{"formula": "substitutional Cl on the O site in amorphous In-Zn-O (In:Zn = 2:1)", "case": "Fermi level at the conduction band minimum, against ½Cl2 and ½O2", "xc": "DFT (r2SCAN)", "remark": "a learned potential made the glass; not checked against measurements; the sites that gave a value needn't be typical; some sites trap no further electrons; some of its traps are shallow in r2SCAN, and may ionise in a larger cell", "σ(E_f) over sites, q = -1 [eV]": 0.72}
{"formula": "diamond cubic silicon", "sg": "#227", "case": "O interstitial defect next to a substitutional Pt atom, charge 0, Cs symmetry, atom: the defect's O, with 2 Si as neighbours", "xc": "DFT (r2SCAN)", "highest single-atom vibrational wavenumber with all other atoms frozen [cm-1]": 1003, "ν̃_E (intermediate-stiffness axis, all other atoms fixed) [cm-1]": 170, "ν̃_E (softest axis, all other atoms fixed) [cm-1]": 138}